Simulation summary

## Ir(111) with a (2×2) O adlayer at quarter-monolayer coverage in fcc hollows, band of the twist of CH2 bonded to C and Ir (mixed with the twist of CH2 bonded to two C; wag of CH2 bonded to C and Ir; one mode per cell) at the reacting site after the step Ru(EtCp)2 → C14H17Ru* + H* (Ru(EtCp)2 dissociates at a C-H bond of an ethyl's CH3), A<sub>cell</sub> = 1.0 nm²
rev-vdW-DF2 results
remark: not checked against measurements; the product may have lower forms
infrared intensity per cell for polarization perpendicular to the surface: 0.4 km/mol

## gas-phase dissociative ionization e⁻ + HNsBu2 → CH3CH2CH(CH3)NH⁺ (rearranged) + CH3CHCH2CH3 + 2 e⁻, parent molecule: di-sec-butylamine
CCSD(T)//ωB97X-D3(BJ) results
thermodynamic threshold energy at 0 K: 8.27 eV

## monoclinic zirconia (P2<sub>1</sub>/c), zirconium-site gold (AuZr), total spin moment of 1 μB in the -2 charge state and 0 μB in the -3 charge state, with a metastable structure in the -2 charge state
HISS results
remark: it has rearranged away from the named sites; other motions may carry the capture; one vibration describes it poorly; such barriers missed their lab check, and real ones can be far lower
ΔE<sub>b</sub> for e⁻ capture (Marcus), initial charge state -2: 0.05 eV

## amorphous InGaZnO4 with 6.9 OH per nm², band of the symmetric W-F stretch of F bonded to W (one mode per cell) at the reacting site after the step O-WF5* + H2O → O-WF4(OH)* + HF (earlier: WF6 binds at O-H and loses F as HF), 1.2 nm² cell
DFT (PBEsol) results
remark: not checked against measurements; one small patch, and a learned potential made the glass; the product may have lower forms
infrared intensity per cell for polarization perpendicular to the surface: 39 km/mol

## SiHF<sub>3</sub>(ads) → SiF<sub>3</sub>(ads) + H(ads) on clean Si-terminated ZrSi<sub>2</sub>(021), axes c < a < b
optB88-vdW//rev-vdW-DF2 results
remark: the same calculation in rev-vdW-DF2 missed its lab check
E<sub>a</sub> from the adsorbed reactant: 0.29 eV
saddle-point energy with respect to the gaseous reactant: 0.01 eV

## shorted MFM stack of RuAl(110)/o-Hf<sub>0.5</sub>Zr<sub>0.5</sub>O<sub>2</sub>(001) (Pca21)/RuAl(110), 8 cation planes thick, ordered alloy, CsCl-type RuAl strained to fit the film, abrupt single-domain model, polarization counted from cubic fluorite, with 1/2 O added for each outermost cation at its top interface, at the top electrode
RPBE on r2SCAN+rVV10 geometries results
remark: the same calculation in r2SCAN+rVV10 missed its lab check; includes any change in the interface's bonding
ΔΦ<sub>B</sub> for electrons (P away from electrode − P toward electrode): -0.03 eV

## Si(NH<sub>2</sub>)<sub>3</sub>(SiH<sub>3</sub>) + H<sub>2</sub>O<sub>2</sub> → Si(NH<sub>2</sub>)<sub>3</sub>(OSiH<sub>3</sub>) + H<sub>2</sub>O (in water), purely implicit solvation in pure water, undissociated molecules at 1 M
ωB97M-V/C-PCM//B3LYP-D4 results
remark: checked against only a few measurements
Gibbs free energy change for the reaction at 25 °C: -548.9 kJ mol⁻¹

## clean Mo(110) surface, band of the rock of CH3 bonded to three Mo (the higher in wavenumber of 2 such; one mode per cell) at the reacting site after the step OMe* → O* + CH3* (earlier: OMe is adsorbed alone), A<sub>cell</sub> = 1.1 nm²
rev-vdW-DF2 results
remark: not checked against measurements; the product may have lower forms
infrared intensity per cell for polarization perpendicular to the surface: 0.0 km/mol

## reaction Ru(Me-amd)2(CO)2* → Ru(Me-amd)2(CO)* + CO* on Ru(10-15) precovered with 5.9 NH per nm², 1.69 nm² cell, Me-amd: N,N'-dimethylacetamidinate
harmonic transition-state theory on RPBE//rev-vdW-DF2 results
remark: the layer rearranges into a higher form than its reference, and a lower one may exist; the search may have missed a lower arrangement of the layer; may be too fast, as any rise to the separated fragments isn't counted; the reactant is unbound in this method, so this means little
log10 k<sub>fwd</sub> (s⁻¹) at 200 °C: 9.0
log10 k<sub>fwd</sub> (s⁻¹) at 300 °C: 9.7
log10 k<sub>fwd</sub> (s⁻¹) at 400 °C: 10.2

## Ru(acac)2(CO)2 adsorbed on Al-terminated RuAl(100) precovered with 11.2 H per nm², 1.61 nm² cell, acac: acetylacetonate
RPBE//rev-vdW-DF2 results
remark: the same calculation in rev-vdW-DF2 missed its lab check on clean surfaces
energy of adsorption (negative = exothermic): -2.24 eV
change in adsorption energy relative to the clean surface (positive = weaker binding): -0.04 eV

## H<sub>2</sub>O* + O* → 2 OH* on the Hf/N-terminated HfN(100) surface
optB88-vdW//rev-vdW-DF2 results
remark: not checked against measurements
reaction energy relative to isolated adsorbed species, without coadsorbate interactions: -1.53 eV

## β-silicon nitride, silicon-site hafnium paired with a nitrogen-site vacancy (HfSi–VN), at the N site with 3 Si neighbors (average distance 1.73 Å), spin moment 0 μB in the -1 charge state and 1 μB in the -2 charge state, with the -2 charge state in a metastable structure
hybrid DFT (HSE06) results
(-1/-2) CTL above the VBM: 5.00 eV
(-1/-2) CTL below the CBM: 0.77 eV